Computed values

TPSS predicts that Sc4AsS4 (C2/m) has a density of states within about 0.2 eV of the Fermi level of 0.259 states/eV per atom.